First-principles data

Calculations on Cr2SbTe in P-6m2 with GGA-PBEsol yield a lattice parameter a of 3.991 Å, a c of 5.774 Å, a ρ of 7.367 g/cm³ and an average nearest-neighbour interatomic distance of 2.715 Å.
Calculations on Au3PdCu4Sn4 in Amm2 (uniaxially strained by -0.75% along [100]) with GGA-PBEsol yield a lattice parameter a of 5.638 Å, a b lattice parameter of 5.681 Å, a c of 12.96 Å, a ρ of 11.41 g/cm³, an average nearest-neighbour interatomic distance of 2.654 Å and a minimum first-shell coordination distance d_min of Sn of 2.663 Å.
With GGA-PBE, we obtain for ZrCS in C2/m (ε_biax = -1% in the (001) plane) a lattice parameter a of 7.943 Å, a b lattice parameter of 3.544 Å, a c of 6.794 Å, a ρ of 5.012 g/cm³, an average nearest-neighbour interatomic distance of 1.916 Å and a minimum first-shell coordination distance d_min of Zr of 2.299 Å.
Calculations on Ti2SiGe in Pmmm (ε_biax = -1.5% in the (001) plane) with GGA-PBEsol yield a lattice parameter a of 3.573 Å, a b lattice parameter of 3.716 Å, a c of 4.437 Å, a ρ of 5.538 g/cm³, an average nearest-neighbour interatomic distance of 2.577 Å and a minimum first-shell coordination distance d_min of Si of 2.577 Å.